First-principles data

Task: estimate the rVV10 result for GeS2 (Ibam) (remark: without LO-TO splitting).
Answer: top zone-centre optical mode 420 cm^-1

Task: estimate the RPBE result for MnCdTe2 (P-3m1).
Answer: atomic volume 28.4 Å3/atom

Task: estimate the SCAN result for Cu₃TiO₄ (P2/m, monoclinic) (at 1.5 GPa).
Answer: net magnetization 0.12 μB per atom

Task: estimate the PET-OMat-S (machine-learned potential) result for InGa3P3As (Cm) (-1% biaxial strain in the (001) plane).
Answer: atomic volume 22.6 Å3/atom